First-principles data

GGA-PBEsol run on MgCdMn4Te6 [P3m1, #156], fixed MgCdZn4Te6 cell finished: density of states N(E) averaged over approximately E_F ± 0.4 eV = 0.452 states/eV per atom, spin polarization near E_F = -58.64 %, maximum spin magnetic moment on a single atom = 4.328 μB
LDA run on Pb3CdSn2Te6 [Amm2, #38] finished: density of states N(E) averaged over approximately E_F ± 0.4 eV = 0.171 states/eV per atom
r2SCAN+rVV10 run on LuScTi4Co6 [I4/mmm, #139] finished: density of states N(E) averaged over approximately E_F ± 0.4 eV = 0.436 states/eV per atom, spin polarization near E_F = 63.25 %, maximum spin magnetic moment on a single atom = 1.305 μB, ΔH_mix relative to ScTi2Co3 (P4/mmm) and LuTi2Co3 (P4/mmm) = -60.27 meV/atom
LDA run on ordered Ta0.5Nb0.5Pd5 [C2/m, #12] finished: density of states N(E) averaged over approximately E_F ± 0.4 eV = 0.563 states/eV per atom